According to PBEsol ΔSCF on r²SCAN geometries, Ge on Y's site next to a vacancy of O in cubic Y2O3 (Ia-3) (charge -1, on the Y site with 6 O at 2.25 to 2.33 Å, atom: O with 1 Ge at 1.91 Å and 3 Y at 2.32 to 2.36 Å, 1.9 Å from the defect) (remark: such values missed their lab check) has a core-level O 1s binding-energy shift (relative to the perfect crystal) of 0.19 eV.